Measurements on Ta2Al3 (phase not stated) find a formation enthalpy of -94.6 kJ/mol (298 K, Knudsen effusion mass spectrometry). According to r2SCAN, monoclinic intermetallic Ta2Al3 [C2/m] has a formation energy of -0.27 eV/atom.
At the PBEsol level, the (112) orthorhombic intermetallic TiTa4W3 surface [Pmmm] shows a work function φ of 4.80 eV.
According to r2SCAN, hexagonal NSSc2 [P63/mmc] has a modulus of rigidity of 109 GPa and a Young's modulus of 262 GPa.
At the r2SCAN level, the (112) tetragonal copper gold indium telluride Cu7AuIn8Te16 surface [I-4] shows an E_surf of 0.37 J m-2.
According to r2SCAN, cubic calcium scandium fluoride Ca7ScF16 [Fm-3m] (remark: the magnetic order is undecided) has a largest site-resolved magnetic moment of 0.65 μ_B, a saturation magnetisation μ_0M_s of 0.04 T and an E(lowest non-FM order) − E(FM) of 0.0 meV per magnetic atom.
According to r2SCAN, rhombohedral cesium molybdenum nitride Cs10Mo6N15 [R-3c] has a formation energy of -0.60 eV/atom.
According to LDA, the (010) orthorhombic titanium telluride TiTe5 surface [Cmcm] has a work function φ of 4.66 eV.
According to r2SCAN, orthorhombic intermetallic PdGa6 [Cmcm] has a cell volume per atom of 17.6 Å3/atom.
At the HSE06 level, monoclinic BiLiO12P4 [C2/c] shows a cell volume per atom of 12.8 Å3/atom.
According to r2SCAN+rVV10, YIn2Te4 [R-3m] has an exfoliation energy of 20.2 meV/Å² and a non-dispersion part of the exfoliation energy of 7.63 meV/Å².
At the r2SCAN level, orthorhombic strontium cadmium arsenide Sr2CdAs2 [Cmc21] shows a formation energy of -1.15 eV/atom.
According to r2SCAN, tetragonal Cl3Li7O2 [I4/mmm] has a formation energy of -2.01 eV/atom.
According to r2SCAN, cubic Ca48Ge7O64Ti [Fm-3m] has a net spin moment of 0.00 μ_B/atom.
At the r2SCAN level, monoclinic silver magnesium gallium selenide AgMgGaSe3 [Cm] shows a mass per unit volume of 4.78 g/cm3, an energy relative to the most stable decomposition products of 29 meV atom⁻¹ and an E_coh per atom of 3.32 eV/atom.
At the r2SCAN+rVV10 level, Zr3Ta2C5 [R-3m] shows an elongation of the Wulff polyhedron of 1.01, a flatness of the equilibrium crystal habit of 1, a Wulff area fraction of the main facet family of 100 %, a weighted surface energy of the Wulff shape of 1.92 J m-2, a ΔE_f (5 nm particle) of -0.732 eV/atom and a sphericity Ψ of the equilibrium particle shape of 0.81.
According to r2SCAN+rVV10, triclinic As8Cd7MoSb8Sn8 [P1] has a mass per unit volume of 5.74 g/cm3, an energy relative to the most stable decomposition products of 91 meV atom⁻¹ and an E_coh per atom of 2.84 eV/atom.